First-principles data

Q: What does GFN1-xTB (tight binding) give for AlGa3O6 in R3?
A: The average volume per atom is 10 Å^3/atom.

Task: estimate the PBE result for Co4Fe7Ni3 in P4/mmm, #123 (+1% [001] uniaxial strain).
Answer: average volume per atom 12 Å^3/atom